Simulation summary

Q: What does r2SCAN + T-matrix and Boltzmann transport give for Li(C) in 3C-SiC (charge +1, 2 unpaired electrons, Li relaxed off the site, like an interstitial beside a vacancy, no free-carrier scattering) (remark: this method missed its lab check on dopants that give free carriers; the defect's scattering is probably a little low; leaves out scattering by the defect's spin or reorientation; may not be converged in the phonon mesh; rough, as a distortion around the defect is nearly unstable)?
A: The defect density required to reduce the lattice thermal conductivity by 10% at room temperature is 1e+18 cm⁻³ and the defect density required to reduce the lattice thermal conductivity by 50% at room temperature is 1.6e+19 cm⁻³.